Calculated properties

At the RPBE level, Cr solute at the Σ3 (112)[1-10] STGB in fcc Cu (solute concentration at the boundary of 1 atom/0.63 nm²) (remark: only its sign in r2SCAN was checked against measurements) shows a Rice-Wang change in the work of separation per solute atom (negative if embrittling) (solute left where the cleavage finds it) of 0.15 eV. According to RPBE, Zn at the fcc Ir Σ5 (310)[001] symmetric tilt GB (solute concentration at the boundary of 1 atom/0.94 nm²) (remark: only its sign in r2SCAN was checked against measurements) has a Rice-Wang change in the work of separation per solute atom (negative if embrittling) (solute at its most stable site on either fracture surface) of -1.04 eV. At the DFT-r2SCAN level, Zr segregated to the coincidence interface between Cu(111) and Ti(0001) (one impurity atom per 0.66 nm², near-coincidence match of 4:3 surface cells, in-plane rotation 30°, misfit accommodated by straining the titanium -0.6% and -0.6%) (remark: this method missed its lab check; an idealized interface, with no sites tried inside the Ti; the conductor would break within itself first) shows a Rice-Wang change in the work of separation per solute atom (negative if embrittling) (solute on the Ti fracture surface) of 0.46 eV and a change in the work of separation per area (solute on the Ti fracture surface) of 0.11 J/m². At the RPBE level, Mo substituting for Si at the coincidence interface of Si-terminated CoSi2(111) with N-terminated WC-type TaN(0001) (one solute atom per 0.86 nm², matched at 7:12 surface cells, rotated by 10.9°, TaN strained by -2.2% and -2.2%) (remark: the same calculation in r2SCAN missed its lab check; an idealized interface, with no sites tried inside the TaN; a lower structure may exist; the clean interface may be only metastable; the conductor would break within itself first; the fracture surfaces are metastable) shows a Rice-Wang change in the work of separation per solute atom (negative if embrittling) (solute on the TaN fracture surface) of 0.26 eV. According to RPBE, Pb segregant at the N-terminated Cu(111)/TiN(111) coincidence interface (Γ = 1/0.66 atoms/nm², 4:3 interface supercell, twisted by 30°, TiN lattice strained -2.4% and -2.4%) (remark: the same calculation in r2SCAN missed its lab check; an idealized interface, with no sites tried inside the TiN) has a Rice-Wang change in the work of separation per solute atom (negative if embrittling) (solute on the TiN fracture surface) of -2.96 eV. According to DFT-PBEsol, As on the Si site at the tetragonal MoSi2(110)‖bcc Ta(110) coincidence interface (one impurity atom per 1.06 nm², near-coincidence match of 3:7 surface cells, in-plane rotation 24.7°, misfit accommodated by straining the tantalum 1.4% and -3.1%) (remark: the same calculation in r2SCAN missed its lab check; an idealized interface, with no sites tried inside the Ta; the conductor would break within itself first) has a Rice-Wang change in the work of separation per solute atom (negative if embrittling) (solute on the MoSi2 fracture surface) of -0.39 eV. At the RPBE level, Mn substituting for Mo at the coincidence interface of tetragonal MoSi2(110) with Ti(0001) (one solute atom per 0.71 nm², matched at 4:9 surface cells, rotated by 0.1°, Ti strained by 2.8% and 2.5%) (remark: the same calculation in r2SCAN missed its lab check; an idealized interface, with no sites tried inside the Ti; the conductor would break within itself first) shows a Rice-Wang change in the work of separation per solute atom (negative if embrittling) (solute on the Ti fracture surface) of 2.21 eV. At the RPBE level, Ta on the Ru site at the coincidence interface between RuAl(110) and O-terminated α-quartz SiO2(0001) (Γ = 1/1.26 atoms/nm², 10:6 interface supercell, twisted by 0°, SiO2 lattice strained 1.1% and -1%) (remark: the same calculation in r2SCAN missed its lab check; an idealized interface, with no sites tried inside the SiO2; the partner has distorted; the host has moments that may be an artifact; the interface was relaxed in a higher electronic state; the conductor would break within itself first; the fracture surfaces are metastable; the bare oxygen-rich face may have a lower form) shows a Rice-Wang change in the work of separation per solute atom (negative if embrittling) (solute on the RuAl fracture surface) of 0.21 eV.